Calculated properties

| Compound | Symmetry | Theory | Total magnetic moment per atom [μ_B/atom] | expt. |
|---|---|---|---|---|
| monoclinic CuWO₃(NO₃) | P2₁ | r²SCAN+rVV10 | 0.00 | - |
| cubic SrCu₃Al₂Os₂O₁₂ | Pn3̄ | r²SCAN+U | 0.15 | - |
| monoclinic ZnAuF₃ | P2₁/m | r2SCAN | 0.00 | - |
| cubic Mg₃Co₂ | P4₁32 | revTPSS | 0.54 | - |
| tetragonal Na₂La₂Sb₂O | I4/mmm | r2SCAN | 0.00 | - |
| trigonal Ag₂ZnPtS₄ | P3m1 | r²SCAN+rVV10 | 0.00 | - |
| Sr3Y2Si3 | R-3m | r2SCAN | 0.00 | - |
| Bi2Pt3S6 | P-3m1 | r²SCAN+rVV10 | 0.00 | - |
| orthorhombic MnFe₂O₄ | Cmcm | r²SCAN+U | 0.00 | MnFe2O4 (spinel, Fd-3m): saturation moment per atom 0.714 μB |
| tetragonal V₄MnFe₂ | P4/mmm | r2SCAN | 0.16 | - |
| Li2Sc3P3S | P4/mmm | r2SCAN | 0.00 | - |
| tetragonal RbBeSb | P4/nmm | r2SCAN | 0.00 | - |